First-principles data

Within DFT-PBE, LiNa2N3C3O3 [Cm, monoclinic] (remark: doubtful: the cell and its end members may not have kept one structure) is found to have a mixing enthalpy with respect to R3m NaNCO and R3m LiNCO of 3.542 meV per atom.